First-principles data

* tin niobium telluride Sn2NbTe4 [C2/m]: DFT (r2SCAN) mean distance d_avg of the 9 nearest atoms from the Sn site 3.415 angstrom
* GaLuB2O6 [R-3], +3% biaxial strain in the (0001) plane: DFT (PBEsol) (remark: doubtful: two programs disagree under PBEsol) E_strain 19.38 meV/atom